Crystal; System; Functional; d(As–Ge) at the TS (bond formed) [angstrom]; d(H–Ge) at the TS (bond formed) [angstrom]; R(As-H) in the transition-state geometry, bond broken [angstrom]; Lower-bound estimate of the transition structure's imaginary frequency [cm⁻¹]
clean Si(001)-2×1 terminated by a monolayer of Ge; reaction AsH3(g) → AsH2* + H* (dissociative adsorption) at the two atoms of one dimer (bare Ge and bare Ge), 2.36 nm² cell; r2SCAN+rVV10; 2.47; 2.02; 1.69; 861